DFT results

With a mean-field microkinetic model on optB88-vdW//rev-vdW-DF2 (worse than guessing on published processes), we obtain for thermal ALD of NbSi2 on Si-terminated NbSi2(10-12) from NbCl5, then Si2H6 (doses: 10 Pa for 2 s then 100 Pa for 10 s, with 5 s purges) (remark: this model missed its lab check; some by-products' volatility is assumed; saturation is unsure, as dense layers rebuild the surface; no growth of NbSi2; that may be false, as this functional puts deposition too far uphill; the outcome rests on a by-product's vapour pressure, which is very unsure) a net Nb growth per cycle (100 °C) of 0.00 atoms/nm² and a net Si growth per cycle (100 °C) of 0.00 atoms/nm².